Simulation summary

formula	theory	result
tetragonal Ta$_2$Si (101)/tetragonal Ba$_2$OTe (001) interface	r2SCAN+rVV10	shortest distance across 2.94 Å; interface dipole 1.56 eV
LaC$_2$/ZnO (000$\bar{1}$) metal-semiconductor junction	r2SCAN meta-GGA	interface energy -3.45 J/m²